Calculated properties

| Crystal | Symmetry | Theory | Result |
|---|---|---|---|
| ErFe2Ge2 | I4/mmm, No. 139 | r²SCAN | mean Bader atomic volume of erbium 15.6 Å³; mean Bader atomic volume of iron 13.5 Å³; mean Bader atomic volume of germanium 19.7 Å³ |
| BaCu4Al8 | I4/mmm, No. 139 | r²SCAN | ρ × λ (worst axis) 18.4 ×10⁻¹⁶ Ω m² |
| Li2PbMgO4 | I-4m2 | r²SCAN | electron effective mass m* 0.54 m_e |
| YTeCl | Pmmn | r2SCAN+rVV10 | in-plane electron effective mass 0.95 m_e; conduction-band density-of-states effective mass 2.0 m_e; 300 K effective density of conduction-band states N_C 7.1e+19 per cm³; energy distance from the lowest conduction band to the next 0.00 eV; m_h* 0.49 m_e; effective mass of holes within the layers 0.33 m_e |
| SmRhO3 | Pnma, No. 62 | r²SCAN | stiffness matrix element C44 46.5 GPa; stiffness matrix element C55 123 GPa; stiffness matrix element C66 84.6 GPa |
| NaTiO2 | C2/m, No. 12 | r2SCAN+U | hydrostatic pressure coefficient of the energy gap -25.2 meV/GPa; calculated hydrostatic deformation potential of the gap (dE_g/dlnV) 2.87 eV; calculated dE_g^dir/d ln V 1.95 eV; logarithmic derivative of the magnetic moment with respect to volume 0.35; modulus of hydrostatic compression 114 GPa |
| K2MnIn2O6 | C2/m, No. 12 | r2SCAN+U | conduction-band density-of-states effective mass 11 m_e; 300 K effective density of conduction-band states N_C 8.8e+20 per cm³; ΔE to next CB (same spin) 0.00 eV; m_h* 3.9 m_e; hole DOS effective mass 5.4 m_e; effective density of states for holes at T = 300 K 3.2e+20 per cm³ |
| CdBi2 | Pnnm, No. 58 | r2SCAN+rVV10 | per-atom electron population of the occupied Cd(4d) states 10; band center ε_4d − E_F of occupied Cd states -9.12 eV; per-atom electron population of the occupied Bi(6s) states 1.9; band center ε_6s − E_F of occupied Bi states -10.88 eV; per-atom electron population of the occupied Bi(6p) states 3.5; band center ε_6p − E_F of occupied Bi states -2.49 eV |